DFT results

| Formula | System | Theory | Remark | Result |
|---|---|---|---|---|
| an isolated pair of neutral H and Au atoms | lowest electronic state found, relative to the separate atoms | scalar-relativistic r²SCAN | not checked against measurements | interaction energy ΔE$_{int}$ at 0.3 Å 524.8 eV; interaction energy ΔE$_{int}$ at 0.35 Å 361.2 eV; interaction energy ΔE$_{int}$ at 0.4 Å 254.9 eV; interaction energy ΔE$_{int}$ at 0.45 Å 182.7 eV; interaction energy ΔE$_{int}$ at 0.5 Å 132.4 eV; interaction energy ΔE$_{int}$ at 0.6 Å 71.20 eV |
| an isolated pair of neutral F and Cd atoms | lowest electronic state found, relative to the separate atoms | scalar-relativistic r²SCAN | not checked against measurements | interaction energy ΔE$_{int}$ at 0.5 Å 865.5 eV; interaction energy ΔE$_{int}$ at 0.6 Å 479.7 eV; interaction energy ΔE$_{int}$ at 0.7 Å 279.8 eV; interaction energy ΔE$_{int}$ at 0.8 Å 169.9 eV; interaction energy ΔE$_{int}$ at 0.9 Å 105.8 eV; interaction energy ΔE$_{int}$ at 1 Å 66.74 eV |